We ran optB88-vdW//r²SCAN+rVV10 on HfCl4 adsorbed on a full inhibitor layer of octylphosphonic acid (bound by OctPO3H2 + OH* → PC8H18O3* + H2O; 4.1 per nm²), less one molecule per cell, on a-SiO2 with an OH site density of 4.1 sites/nm² (1.45 nm² surface unit cell) (remark: not checked against measurements; it binds more strongly between the inhibitors; one patch of a glass that a learned potential made; the reference layer relaxed to a lower form; the slab has a lower form) and found that its energy of molecular adsorption, with negative values meaning bound is -0.77 eV.
When the reaction O-H* + CoCp2 → O-Co(C5H5)* + CpH (CoCp2 = bis(cyclopentadienyl)cobalt) on amorphous HfO2 with 6.7 OH per nm² (1.19 nm² cell, gas at 10 Pa) is calculated with transition-state theory on r²SCAN+rVV10 (remark: this method missed its lab check on sticking probabilities; a spin crossing wasn't calculated; its electronic state is in doubt; one patch of a glass that a learned potential made), the log10 of net reaction events per site per second at 150 °C, disregarding competing reactions is -5.4, the log10 of net reaction events per site per second at 250 °C, disregarding competing reactions is -4.5, the log10 of net reaction events per site per second at 350 °C, disregarding competing reactions is -3.9 and the log10 of net reaction events per site per second at 450 °C, disregarding competing reactions is -3.4.
We ran RPBE//r²SCAN+rVV10 on the reaction RuCp2 → C10H9Ru* + H* (by C-H scission; RuCp2 = bis(cyclopentadienyl)ruthenium) on 1 ML H(fcc)/Ru(0001) (1.01 nm² surface unit cell) (remark: r2SCAN+rVV10 missed its lab check on barriers) and found that its activation energy E_a referenced to the adsorbed state is 2.13 eV and its apparent activation energy relative to the separated reactants is 2.38 eV.
We ran transition-state theory on ωB97M-V//r²SCAN+rVV10 on the reaction butanal → butanal* (bound by its C and its O, with one of the surface's OH pulled off it and onto the C in the product's settled form) on a-Al2O3 with an OH site density of 7.2 sites/nm² (10 Pa gas pressure, 1.11 nm² cell) (remark: r2SCAN+rVV10 missed its lab check on sticking probabilities; includes a surface proton's move; one patch of a glass that a learned potential made; the product can fall back, so it assumes a further step that takes 1 s; the slab has a lower form) and found that its log10 of net reaction events per site per second at 150 °C, disregarding competing reactions is -7.5, its log10 of net reaction events per site per second at 250 °C, disregarding competing reactions is -6.8, its log10 of net reaction events per site per second at 350 °C, disregarding competing reactions is -8.0 and its log10 of net reaction events per site per second at 450 °C, disregarding competing reactions is -8.9.
When the reaction N-[C6H12BO2]* + Hf(NMe2)4 → N-Hf(NMe2)3* + [C6H12BO2]NMe2 (Hf(NMe2)4 = tetrakis(dimethylamido)hafnium) at a full inhibitor layer of pinacolborane (bound by HBpin + H* → BC6H12O2* + H2; 1.7 per nm²) on a-Si3N4 with 4.3 NH2/nm² and 4.3 NH/nm² (1.16 nm² surface unit cell) is calculated with r²SCAN+rVV10 (remark: one patch of a glass that a learned potential made; the slab has a lower form), the shorter forming-or-breaking B-N distance at the TS is 1.50 Å, the longer of the two B-N distances involved in the reaction at the transition state is 2.23 Å, the shorter forming-or-breaking Hf-N distance at the TS is 2.39 Å and the longer of the two Hf-N distances involved in the reaction at the transition state is 2.40 Å.
When the reaction [C6H6N]* + HfCp2Cl2 → Cl* + [C6H6N]Hf(C5H5)2Cl* (HfCp2Cl2 = dichlorobis(cyclopentadienyl)hafnium) at a full inhibitor layer of aniline (bound by aniline → C6H6N* + ½ H2; 2.7 per nm²), less one molecule per cell, on bare W(110) surface (10 Pa gas pressure, 1.48 nm² cell) is calculated with transition-state theory on optB88-vdW//r²SCAN+rVV10 (remark: not checked against measurements; from a constrained structure, not a true saddle; with estimated vibrations), the log10 of the rate constant from the adsorbed state in s⁻¹ at 250 °C is -0.3.
We ran transition-state theory on r²SCAN+rVV10 on GaCl3 adsorbed on a full inhibitor layer of aniline (bound by aniline → C6H6N* + ½ H2; 4.5 per nm²), less one molecule per cell, on clean TiN(100) surface (10 Pa gas pressure, 1.78 nm² cell) (remark: not checked against measurements; with estimated vibrations) and found that its log10 of the equilibrium fractional coverage by the intact molecule at 250 °C, ignoring reactions is 0.0.
When the reaction [C6H6N]* + CoCp(CO)2 → C5H5* + [C6H6N]Co(CO)2 (CoCp(CO)2 = dicarbonyl(cyclopentadienyl)cobalt) at a full inhibitor layer of aniline (bound by aniline → C6H6N* + ½ H2; 5.4 per nm²) on bare Cu(111) surface (10 Pa gas pressure, 1.48 nm² cell) is calculated with transition-state theory on r²SCAN+rVV10 (remark: not checked against measurements; from a constrained structure, not a true saddle; the final products' energy is unknown; the top may be a constrained point on the way into the layer; with estimated vibrations), the log10 of net reaction events per site per second at 150 °C, disregarding competing reactions is -73.0, the log10 of net reaction events per site per second at 250 °C, disregarding competing reactions is -59.2 and the log10 of net reaction events per site per second at 350 °C, disregarding competing reactions is -49.9.
When MoO2Cl2 adsorbed on a full inhibitor layer of iodoethane (bound by EtI → C2H5* + I*; 2.6 per nm²), less one molecule per cell, on bare Mo(110) surface (1.54 nm² surface unit cell) is calculated with transition-state theory on r²SCAN+rVV10 (remark: not checked against measurements; with estimated vibrations), the Arrhenius desorption activation energy of the intact molecule at 400 °C is 3.63 eV, the log10 of the frequency factor for molecular desorption in s⁻¹ at 400 °C is 18.2, the log10(k_des/s⁻¹) for molecular desorption at 250 °C is -16.9, the log10(k_des/s⁻¹) for molecular desorption at 400 °C is -9.0 and the log10(k_des/s⁻¹) for molecular desorption at 550 °C is -4.1.